Calculated properties

HISS run on Ti3SiN2 in P6_3/mmc, Al-on-Si substitution (Al_Si), 1 in 8 finished: density of states within about 0.4 eV of the Fermi level = 0.250 states/eV per atom